Calculated properties

Crystal, Space group, Case, Method, Remark, Result
monoclinic ZrO2, P21/c, "Pt_Zr defect, charge +1, spin 1/2, about C1 symmetry, nucleus: Pt with 6 O at 1.93 to 2.10 Å, part of the defect, 1.93 Å from the atom with the most spin", DD-PBE0 on HSE06 geometries, "transition-metal guests' couplings missed their lab check; much of the isotropic part may be the PAW potential's error; the orbital term is left out, and may be large", isotropic ¹⁹⁵Pt hyperfine coupling constant A_iso -551 MHz
niobium substituted on the hafnium site at the 180° domain wall on (100) in ferroelectric Pca2_1 HfO2, -, "with the tetragonal pattern reversed and the polar layers in register, charge +1, defect at (0, 0, 0) of the non-polar parent's cell, one defect per 51 Å² of wall", r2SCAN+rVV10, "not checked against measurements; uncorrected for its images' field, which can attract the wall", "binding energy between defect and domain wall, Eb > 0 for attraction 0.093 eV; magnitude of ΔE between the domains on either side of the wall 0.001 eV"
atomic nitrogen (one atom) on freestanding 1L 1H-WS2 with one vacancy in the top S sublayer, -, where it lands from above, rev-vdW-DF2 on r2SCAN+rVV10 geometries, -, total magnetization 1 Bohr magnetons
α-cristobalite SiO2(101) surface with 4.9 F atoms per nm², -, "surface Si atom (bonded to 3 O, and to C of the adsorbate; 1.4 Å below the adsorbate-free surface's top heavy atom) beside reacted CF2 (turned into CF3 (with F from the slab, on Si)), coverage 0.61 per nm²", HSE06 ΔSCF on r2SCAN+rVV10 geometries, "its lab check passed, but had no case like this; other products may be lower", "Si 2p3/2 core-level binding energy (CLBE, from the surface's pre-adsorption vacuum level, aligned to one measured peak) 109.49 eV; XPS chemical shift of Si 2p3/2 from the substrate component -0.35 eV"
clean InAs(110) surface, -, "reaction Te(C2H5)2(g) → TeC2H5* + C2H5* (dissociative adsorption; TeC2H5 goes to the In atom and C2H5 to the As atom) at two bonded surface atoms (bare In and bare As), 1.57 nm² cell", transition-state theory on HSE06-D3(BJ)//r2SCAN+rVV10, r2SCAN+rVV10 missed its lab check on barriers, log10 of the rate constant in s⁻¹ from the adsorbed state at 400 °C -1.0; log10 of the rate constant in s⁻¹ from the adsorbed state at 550 °C 1.7; log10 of the rate constant in s⁻¹ from the adsorbed state at 700 °C 3.6
bare rutile SnO2(110), -, "ordered monolayer of the phosphonic acid C11H25O4P (R-PO(OH)2 → RPO3H* + H*, R = 11-hydroxyundecyl, H* on a surface anion), 4.66 molecules per nm², 2 per cell", rev-vdW-DF2, "this kind of calculation missed its lab check; sensitive to the slab's thickness; not every molecule is bonded to the surface; a proton has passed between the heads, so the equation gives their average form", "adlayer thickness from the outermost atom of the uncoated surface to that of the adsorbates, disregarding hydrogen 15.0 Å"
one Ru adatom on 0.25 ML N/Pt(111), -, -, DFT-PBEsol, "the same calculation in r2SCAN+rVV10 missed its lab check on metal adatoms; the adatom is metastable, as it's lower once it enters or rearranges the surface; the added element's arrangement is assumed", adatom binding energy relative to the free atom (negative = bound) -5.646 eV
a-InGaZnO (In:Ga:Zn = 3:2:1), -, "In atom (bonded to 6 O; 2.39 Å from the defect) at interstitial H (charge -1; as a hydroxyl; nearest metals In at 2.4 Å, Zn at 2.4 Å, In at 2.5 Å, Ga at 2.6 Å and In at 3.1 Å)", HSE06 on r2SCAN geometries, "such values missed their lab check, which had only other elements; a learned potential made the glass; metals trap two of the electrons, and in HSE06 such forms are almost never as stable as charge +1", ¹¹⁵In nuclear quadrupole coupling constant (C_Q) -231 MHz
gas-phase dissociative electron attachment e⁻ + Ru(NH2)(hfac)(CO)2 → Ru(NH2)(CO)2⁻ + hfac, -, hfac: hexafluoroacetylacetonato, B2GP-PLYP-D3(BJ)//ωB97X-D3(BJ), not checked against measurements, thermodynamic threshold (T = 0 K) 1.39 eV
defect complex of an oxygen vacancy and an added hydrogen atom near the a-SiO2/a-InGaZnO4 heterointerface (model 2), -, 0.4 Å into the amorphous SiO2 from interface 1, HISS, one site in one model; not checked against measurements, energy gain on capture of a free H atom (positive if bound) without change of the charge state -1 2.76 eV
alpha-Al2O3, R-3c, "F_O–Zr_Al center, charge -1, spin 1/2, about C1 symmetry, nucleus: Zr with 5 O at 2.06 to 2.37 Å and 1 F at 2.11 Å, part of the defect and with the most spin", DFT-HSE06, "hardly checked against measurements for such a metal; the orbital term is left out, and may be large; the isotropic part lacks core polarization", axial hyperfine parameter b of ⁹¹Zr (defined by A∥ = a + 2b) 22.4 MHz
"Si(100)-(2×1):H,OH (one of each per dimer, OH at the same end of every dimer in a row)", -, "band of the antisymmetric C-H stretch of CH2 bonded to C and N (the lower in wavenumber of 2 such; one mode per cell) at the reacting site after the step O-H* + Hf(NEtMe)4 → O-Hf(NEtMe)3* + HNEtMe, 1.2 nm² cell", r2SCAN+rVV10, not checked against measurements; the product may have lower forms, IR intensity per cell with the field normal to the surface 7.7 km/mol
HCHO* dissociating into HCO* and H* on Mo (110) precovered with 1.1 methylbenzene per square nanometre, -, 1.75 nm² cell, optB88-vdW//rev-vdW-DF2, the same calculation in rev-vdW-DF2 missed its lab check on clean surfaces' barriers; any barrier to entering the layer is left out, apparent activation energy relative to the gas-phase reactant -1.93 eV
4H-SiC, P63mc, "Be_Si–Be_Si center, 4H polytype, charge -1, spin 1/2, on the hexagonal site of Si and the hexagonal site of Si, about C1 symmetry, nucleus: Be with 3 C at 1.73 to 1.89 Å, part of the defect, 2.17 Å from the atom with the most spin", DD-PBE0 on HSE06 geometries, -, isotropic ⁹Be HFCC a_iso 2.79 MHz; axial hyperfine constant (A∥ − a_iso)/2 of the ⁹Be nucleus -1.62 MHz; beryllium-9 nuclear quadrupole coupling constant (NQCC) 1.31 MHz; net spin within the atom's Voronoi cell 0.065 electrons
LiF (100), -, "ligand transfer F* + Si(CH3)3(OCH3) → OCH3* + SiF(CH3)3, which hands OCH3 to a top Li atom (originally bonded to 5 F), 1.18 nm² cell", r2SCAN+rVV10, this method missed its lab check on barriers; a lower path may exist; a surface atom is also pulled from its site, "activation barrier relative to the adsorbed state 2.25 eV; relative energy of the transition state, with the separated reactants as zero 1.68 eV; activation energy of the reverse reaction, measured from the adsorbed products 0.17 eV"
amorphous Al2O3 on amorphous InGaZn4O7, -, added N atom (bonded to 4 Zn at 1.88 to 1.93 Å; 2.1 Å into the amorphous InGaZn4O7 from the interface) at an O vacancy with added N (charge -1; 2.1 Å into the amorphous InGaZn4O7 from the interface) in a stack, r2SCAN ΔSCF on HSE06 geometries, atoms' shifts narrowly missed their lab check; one small model of the interface, N 1s core level to amorphous InGaZn4O7 VBM energy separation (calibrated to one measured peak) 393.79 eV
interstitial oxygen close to the interface of a-HfO2 on 1L WSe2, -, "0.2 Å into the monolayer WSe2 from interface 1, bonded to 1 Hf + 1 Se at charge 0, bonded to 3 Hf at charge -2", TASK, one site in one model; one charge is only metastable; the defect moves or rebonds away from this site; not converged with the cell's size; its depth differs with its charge; the same calculation in HSE06 missed its lab check, (0/-2) charge transition level above the VBM of monolayer WSe2 -0.28 eV; (-1/-2) charge transition level above the VBM of monolayer WSe2 -1.88 eV
TaB2, P6/mmm, "oxygen trapped by the tantalum vacancy, O next to 2 B", DFT-r2SCAN, "not checked against measurements; the real crystal is probably full of vacancies, unlike this ideal one", "Eb of interstitial O to the vacancy (no ZPE, Eb > 0 for attraction) 0.92 eV; interstitial O–vacancy binding energy including zero-point energy (positive = attractive) 0.93 eV"
m-phase Hf0.75Zr0.25O2 (P21/c) with a titanium content of 3.12% of all cations, -, "stress-free, one quasi-random Hf23Zr8TiO64 cell", r2SCAN+rVV10, -, mean atomic charge of Ti from Bader analysis 2.35 e; mean atomic charge of Hf from Bader analysis 2.72 e; mean atomic charge of Zr from Bader analysis 2.68 e; mean atomic charge of O from Bader analysis -1.35 e
Al2O3 on InP(001) (In-term.), -, P atom (bonded to 1 P at 2.16 Å and 3 In at 2.48 to 2.70 Å; bonded to the added P; 2.4 Å into the InP from the interface) at P on In's site (charge +2; 0.4 Å into the InP from the interface) in a stack, r2SCAN ΔSCF on HSE06 geometries, atoms' shifts narrowly missed their lab check; one small model of the interface; includes a wider rearrangement of the stack; atoms move off their sites, ΔEB(P 2p) relative to the same atom in the defect-free system 1.30 eV
NiSi2, Fm-3m, Cl at a vacancy of Si near Si on Ni's site, PBEsol + defect scattering theory, not checked against measurements; the real crystal may never be dilute in its defects, Δρ0/c in the dilute limit 34.0 μΩ cm per at.%
wurtzite ZnO, P63mc, "Sr on Zn's site, neutral, averaged over directions", HSE06 (partly with r2SCAN force constants) + T-matrix and Boltzmann transport, the same calculation in r2SCAN missed its lab check, "κph (T = 300 K, n_def = 1 × 10¹⁷ cm⁻³) 54.1 W/mK; phononic thermal conductivity at 300 K with 1 × 10¹⁸ defects per cubic centimeter 53.4 W/mK; phonon thermal conductivity at 300 K and a defect density of 1 × 10¹⁹ cm⁻³ 48.4 W/mK; lattice thermal conductivity (LTC) with 1 × 10^20 defects/cm^3 at T = 300 K 33.6 W/mK; lattice thermal conductivity κL (300 K, 1e21 defects/cm³) 15.2 W/mK"
amorphous In-Ga-Zn oxide (In:Ga:Zn = 1:3:6), -, "Zn atom (bonded to 5 O; 3.32 Å from the defect) at an O vacancy holding one H (charge -1; as H on metal; the missing O was bonded to 1 In, 1 Ga and 2 Zn; nearest metals Zn at 1.9 Å, Zn at 2.0 Å, Ga at 2.0 Å, In at 2.2 Å and Zn at 2.8 Å)", DFT-r2SCAN, "such values missed their lab check; a learned potential made the glass; it may ionize in a larger cell; metals trap two of the electrons, and in HSE06 such forms are almost never as stable as charge +1", nuclear quadrupole coupling constant C_Q of ⁶⁷Zn 12.6 MHz; asymmetry parameter of the nuclear quadrupole interaction 0.63
CH2NCH* dissociating to CH2NC* + H* on Al/Cu-terminated η2-CuAl(001) (b < c < a), -, -, optB88-vdW//rev-vdW-DF2, the same calculation in rev-vdW-DF2 missed its lab check, reaction barrier measured from the adsorbed reactant 1.51 eV